When bismuth disulfide (BiS₂) [C2/m] (at 2 gigapascals) is calculated with hybrid DFT (HSE06), the volume is 23.2 Å³/atom.